Crystal; Theory; Remark; Result
amorphous Ge40Se42S18; a learned potential; -; "ρ_mass 4.046 g/cm3; number density of atoms 35.84 atoms/nm³; average coordination number 2.792"
amorphous Ta52Ga26Ti22 oxide; r²SCAN+rVV10; a learned potential made the glass; "mass density ρm 6.378 g/cm3; Young's modulus (Y) 92.3 GPa; mean number of nearest neighbours around a cation 5.25; average bond distance 1.940 Å; ΔEf -2.85 eV/atom"
melt-quenched amorphous Si–Mg–O–N (24.6 at.% Si, 18.6 at.% Mg, 34.6 at.% O and 22.1 at.% N); r²SCAN with HSE06's shift; a learned potential made the glass; "theoretical optical band gap (Tauc) 4.91 eV; real part of the refractive index at 633 nm 1.764"
melt-quenched amorphous Sn₁₇.₂Ge₁₀.₃Ga₆.₉O₆₅.₅; r²SCAN+rVV10; a learned potential made the glass; "mass density ρm 5.726 g/cm3; Young's modulus (Y) 103 GPa; mean number of nearest neighbours around a cation 5.29; average bond distance 1.973 Å; ΔEf -1.75 eV/atom"
melt-quenched amorphous GeSbTeSe (atomic ratio Ge:Sb:Te:Se = 24:15:21:40); r²SCAN+rVV10; a learned potential made the glass; "mass density ρm 4.998 g/cm3; Young's modulus (Y) 19.1 GPa; average coordination number 2.67; average bond distance 2.568 Å; ΔEf -0.114 eV/atom"
amorphous Ge22.5Sb13Se64.5; r²SCAN+D3; a learned potential made the glass; formation energy E_f -0.193 eV/atom
melt-quenched amorphous Zr₂₃.₃Al₅.₈Si₅.₁O₆₅.₇; DFT (r2SCAN); a learned potential made the glass; static dielectric constant 18.8
a-CoFeNiB (atomic ratio Co:Fe:Ni:B = 37:33:10:20); DFT (r2SCAN); a learned potential made the glass; "mass density ρm 7.912 g/cm3; average coordination number 12.1; average bond distance 2.433 Å; ΔEf 0.00345 eV/atom"
melt-quenched amorphous GeAsTeSe (atomic ratio Ge:As:Te:Se = 11.5:39:37.1:12.4); r²SCAN+D3; a learned potential made the glass; theoretical Eg excluding tail states 1.16 eV
melt-quenched amorphous Hf₂₆Al₅.₅Ti₂.₇O₆₅.₈; r²SCAN+rVV10; a learned potential made the glass; "mass density ρm 8.271 g/cm3; Young's modulus (Y) 136 GPa; mean number of nearest neighbours around a cation 6.07; average bond distance 2.053 Å; ΔEf -3.61 eV/atom"
melt-quenched amorphous Al₂₇Mg₉.₄Si₄.₅O₅₉; DFT (r2SCAN); a learned potential made the glass; formation energy E_f -3.059 eV/atom
melt-quenched amorphous Si₂₈.₇Mg₃.₄P₂O₆₅.₉; r²SCAN+rVV10; a learned potential made the glass; "mass density ρm 2.316 g/cm3; Young's modulus (Y) 63.9 GPa; mean number of nearest neighbours around a cation 4.05; average bond distance 1.662 Å; ΔEf -2.91 eV/atom"
melt-quenched amorphous B–Mg–Si–O–N (30.4 at.% B, 9.6 at.% Mg, 3.5 at.% Si, 45.2 at.% O and 11.3 at.% N); r²SCAN+rVV10; a learned potential made the glass; "mass density ρm 2.250 g/cm3; Young's modulus (Y) 69.7 GPa; mean number of nearest neighbours around a cation 3.57; average bond distance 1.628 Å; ΔEf -2.29 eV/atom"
melt-quenched amorphous In₂₁Al₁₄.₁Ga₃.₂Zn₂O₅₉.₆; DFT (r2SCAN); a learned potential made the glass; static dielectric constant 11.8
melt-quenched amorphous Si₂₄.₉Y₁₀.₂O₆₅; r²SCAN with HSE06's shift; a learned potential made the glass; "theoretical optical band gap (Tauc) 6.55 eV; real part of the refractive index at 633 nm 1.635"
amorphous In50Hf27Si17Ge6 oxide; r²SCAN+rVV10; a learned potential made the glass; "mass density ρm 6.699 g/cm3; Young's modulus (Y) 112 GPa; mean number of nearest neighbours around a cation 5.48; average bond distance 2.057 Å; ΔEf -2.56 eV/atom"
melt-quenched amorphous GeTeSe (atomic ratio Ge:Te:Se = 7:77:16); r²SCAN with HSE06's shift; a learned potential made the glass; real part of the refractive index at 1550 nm 4.456
melt-quenched amorphous Si₂₀.₉Ge₁₀.₈Al₂O₆₆.₃; DFT (r2SCAN); a learned potential made the glass; static dielectric constant 4.48
melt-quenched amorphous Al₁₂.₈B₁₂.₈Si₁₂O₆₂.₄; r²SCAN with HSE06's shift; a learned potential made the glass; "theoretical optical band gap (Tauc) 6.91 eV; real part of the refractive index at 633 nm 1.517"
melt-quenched amorphous In₁₄.₈Sn₁₄.₈Ga₇.₄O₆₃; r²SCAN with HSE06's shift; a learned potential made the glass; real part of the refractive index at 633 nm 2.061
melt-quenched amorphous Ta₁₈.₁Zn₁₃.₅La₃.₉O₆₄.₅; r²SCAN with HSE06's shift; a learned potential made the glass; "theoretical optical band gap (Tauc) 4.85 eV; real part of the refractive index at 633 nm 2.063"
amorphous B49H30N21 at 2.651 g/cm³; DFT (r2SCAN); a learned potential made the glass; static dielectric constant 10.1
melt-quenched amorphous GeSe (atomic ratio Ge:Se = 24:76); hybrid DFT (HSE06); a learned potential made the glass; theoretical Eg excluding tail states 2.44 eV
melt-quenched amorphous GaGeTe (atomic ratio Ga:Ge:Te = 8:25:67); DFT (r2SCAN); a learned potential made the glass; static dielectric constant 24.8